DFT results

Q: What does transition-state theory on HSE06-D3(BJ)//r2SCAN+rVV10 give for tricarbonyl(trimethylenemethane)ruthenium adsorbed on a full inhibitor layer of pivalic acid (bound by tBuCOOH + OH* → C5H9O2* + H2O; 0.7 per nm²) on methyl-terminated amorphous SiO2 with residual OH (2.8 Si-CH3 and 1.4 OH per nm²), a model of SiOCH (1.45 nm² cell) (remark: not checked against measurements; one patch of a glass that a learned potential made; the slab may have a lower form; with estimated vibrations)?
A: The log10 of the rate constant of molecular desorption in s⁻¹ (150 °C) is 11.4 and the log10 of the rate constant of molecular desorption in s⁻¹ (250 °C) is 12.6.